| formula | space group | system | functional | remark | result |
|---|---|---|---|---|---|
| GaSb | - | (100) film, about 11 Å thick, with P for the outermost Sb | DFT-LDA | - | DOS within ~0.2 eV of E_F 0.474 states/eV per atom |
| CoMnLi2As2 (001) | P-4m2, tetragonal | 12.4 Å film | GGA-PBE | doubtful | DOS within ~0.2 eV of E_F 0.552 states/eV per atom; spin polarisation in the vicinity of the Fermi level -3.65 %; maximum site-projected spin moment 2.468 μB |
| AgNi | Pm-3m, cubic | - | GGA-PBEsol | doubtful | DOS within ~0.2 eV of E_F 1.192 states/eV per atom; spin polarisation in the vicinity of the Fermi level -52.46 % |
| NiTaB2 | - | (001)-cut slab, about 8 Å thick, with Pd for the outermost Ni | GGA-PBEsol | - | DOS within ~0.2 eV of E_F 0.517 states/eV per atom |
| VTaO4 | I-4m2 | - | r²SCAN+rVV10 | - | DOS within ~0.2 eV of E_F 0.162 states/eV per atom; spin polarisation in the vicinity of the Fermi level 91.01 %; maximum site-projected spin moment 1.861 μB |
| FeMnTe2 (10-10) | P-3m1, trigonal | 10.6 Å film | DFT-LDA | - | DOS within ~0.2 eV of E_F 0.842 states/eV per atom; spin polarisation in the vicinity of the Fermi level -20.02 %; maximum site-projected spin moment 3.380 μB |
| zinc blende NbN | F-43m, cubic | - | r²SCAN | - | DOS within ~0.2 eV of E_F 0.655 states/eV per atom; mean carrier speed at the Fermi energy 3.833 10⁵ m/s |
| SnNiCuAg (100) | Pmn21, orthorhombic | 8.9 Å film | GGA-PBE | - | DOS within ~0.2 eV of E_F 0.491 states/eV per atom |
| ordered PtSe1.5Te0.5 | P3m1, trigonal | free-standing 2D crystal, 2 layers | DFT-LDA | doubtful | DOS within ~0.2 eV of E_F 0.242 states/eV per atom |
| CoB (001) | Pnma, orthorhombic | 7.8 Å film | GGA-PBE | - | DOS within ~0.2 eV of E_F 0.725 states/eV per atom |
| ZrSe2 | P63/mmc | sheet, 5 layers | DFT-LDA | doubtful | DOS within ~0.2 eV of E_F 0.212 states/eV per atom |
| TaTi (010) | Cmmm, orthorhombic | 13.9 Å film | vdW-DF-cx | - | DOS within ~0.2 eV of E_F 1.785 states/eV per atom |
| HgPt3 (111) | Pm-3m, cubic | 6.9 Å film | optB88-vdW | doubtful | DOS within ~0.2 eV of E_F 1.124 states/eV per atom |
| SnPbTe2 | - | (110)-cut slab, about 10 Å thick ({100} on the underlying cubic axes), with Pt for the outermost Sn | GGA-PBEsol | doubtful | DOS within ~0.2 eV of E_F 0.672 states/eV per atom |
| VWMoSi6 | Fmm2 | - | r²SCAN+SOC | - | DOS within ~0.2 eV of E_F 0.316 states/eV per atom |
| ordered Hf0.5Ti0.5Si (010) | Pmn21, orthorhombic | 13.3 Å film | GGA-PBEsol | - | DOS within ~0.2 eV of E_F 0.509 states/eV per atom |
| marcasite FeTe2 (110) | Pnnm, orthorhombic | 11.9 Å film | RPBE | doubtful | DOS within ~0.2 eV of E_F 0.841 states/eV per atom |
| ordered W0.5Mo0.5 (010) | Cmme, orthorhombic | 6.7 Å film | GGA-PBEsol | - | DOS within ~0.2 eV of E_F 0.833 states/eV per atom |
| AlCuAg2 (010) | Cm, monoclinic | 5.9 Å film | DFT-LDA | - | DOS within ~0.2 eV of E_F 0.281 states/eV per atom |
| Nb3ZrC2N2 (11-20) | P3m1, trigonal | 7.7 Å film | r²SCAN | - | DOS within ~0.2 eV of E_F 0.524 states/eV per atom |
| VNbP2 (010) | Imm2, orthorhombic | 8.2 Å film | GGA-PBE | - | DOS within ~0.2 eV of E_F 0.817 states/eV per atom |
| AuPd (11-20) | R-3m, rhombohedral | 5.7 Å film | GGA-PBE | doubtful | DOS within ~0.2 eV of E_F 1.031 states/eV per atom |
| Heusler SnMnNi2 (110) | Fm-3m, cubic | 4.3 Å film | GGA-PBE | - | DOS within ~0.2 eV of E_F 0.795 states/eV per atom; spin polarisation in the vicinity of the Fermi level -15.46 % |
| LaSbTe | P4/nmm, tetragonal | - | optB88-vdW | doubtful | DOS within ~0.2 eV of E_F 0.212 states/eV per atom |